compound & symmetry & system & theory & remark & surface energy γ [J m⁻²] \\
\hline
TlVCl6 & C2/c & (103) surface & r2SCAN+rVV10 & - & 0.24 \\
(2$\bar{2}$1) CsGe$_{2}$Br$_{5}$ surface & No. 1 & - & r2SCAN+rVV10 & perhaps lowered by a distortion & 0.23 \\
stannite Cu2ZnSiS4 & I-42m & (001) surface & r2SCAN & may be polar & 1.50 \\
(111) Ag$_{3}$Ge$_{2}$Si$_{3}$P$_{6}$ surface & No. 217 & - & r2SCAN+rVV10 & may be polar & 1.26 \\
ScZrTa2N4 & P-3m1 & (10-11) surface & r2SCAN & - & 2.31 \\
(20$\bar{2}$1) Sb$_{2}$As surface & No. 164 & - & r2SCAN+rVV10 & perhaps lowered by a distortion & 0.42 \\
(001) β-NaFeO2-type MgSnN$_{2}$ surface & - & - & r2SCAN & may be polar & 2.20 \\
(20$\bar{2}$3) NiAs-type MgPo surface & No. 194 & - & r2SCAN+rVV10 & - & 0.45 \\
NF3 & P63mc & (30-31) surface & r2SCAN+rVV10 & - & 0.08 \\
(100) LiAgAl$_{2}$Te$_{4}$ surface & No. 82 & - & r2SCAN+rVV10 & - & 0.56 \\
(0001) MgNiO$_{3}$ surface & No. 148 & non-spin-polarized & r2SCAN+rVV10 & - & 1.21 \\
(1$\bar{1}$0) C$_{2}$H$_{6}$B$_{2}$F$_{2}$ surface & No. 2 & - & r2SCAN+D4 & - & 0.09 \\
(110) Ag$_{2}$AuGe surface & No. 25 & - & r2SCAN & - & 0.64 \\
WTc & P42/mmc & (110) surface & r2SCAN & - & 3.22 \\
CsKAs & P4/mbm & (110) surface & r2SCAN+rVV10 & - & 0.28 \\
(001) ordered Ta$_{0.5}$Nb$_{0.5}$Zn$_{2}$Ga surface & No. 123 & - & r2SCAN & - & 1.78 \\
(010) CaZnTaN$_{3}$ surface & No. 9 & - & r2SCAN & - & 1.55 \\
(10$\bar{1}$2) HoMg$_{2}$S$_{3}$ surface & No. 164 & - & r2SCAN+rVV10 & - & 0.74 \\
(10$\bar{1}$6) AlP surface & No. 186 & - & r2SCAN+rVV10 & - & 1.33 \\
(0001) Na$_{6}$LaSb$_{3}$ surface & No. 166 & - & r2SCAN & may be polar & 0.40 \\
(010) Ag$_{2}$HgSiO$_{4}$ surface & No. 42 & - & r2SCAN & - & 0.44 \\
Mg2HfTiN4 & R-3m & (01-18) surface & PBEsol & - & 1.18 \\
(101) AgCd$_{2}$AlS$_{4}$ surface & No. 121 & - & r2SCAN & may be polar & 0.69 \\
Hg3Mo8Se16 & P-3m1 & (0001) surface & r2SCAN+rVV10 & - & 0.18 \\
HfTa2Sb & P42/mmc & (112) surface & r2SCAN & - & 1.50 \\
(40$\bar{4}$1) Ag$_{3}$Au$_{3}$Ge$_{10}$P$_{12}$ surface & No. 160 & - & r2SCAN+rVV10 & - & 0.83 \\
(001) MgGaAlO$_{4}$ surface & No. 91 & - & r2SCAN & - & 1.84 \\
(110) ordered CaHf$_{0.25}$Ti$_{0.75}$SiO$_{5}$ surface & No. 2 & - & r2SCAN & perhaps lowered by a distortion & 1.04 \\
(103) GaGe$_{2}$ surface & No. 141 & - & r2SCAN & - & 0.66 \\
(101) Cs$_{4}$TiO$_{4}$ surface & No. 2 & - & r2SCAN & - & 0.19 \\
(310) ordered Ba$_{0.5}$Sr$_{1.5}$ScTaO$_{6}$ surface & No. 201 & - & r2SCAN & - & 1.52 \\
(0001) Na$_{6}$Ti$_{7}$O$_{14}$ surface & No. 148 & - & r2SCAN & may be polar & 1.14 \\